Simulation summary

Dion–Jacobson Ta$_{3}$Ba$_{2}$CsO$_{10}$, interstitial oxygen, growth conditions most conducive to defect formation / r²SCAN with HSE06 band edges / E$_{form}$ at the VBM (q = +2): -0.27 eV / E$_{form}$ at the VBM (q = +1): 0.41 eV / E$_{form}$ at the VBM (q = 0): 1.88 eV / E$_{form}$ at the VBM (q = -1): 5.29 eV / E$_{form}$ at the VBM (q = -2): 7.67 eV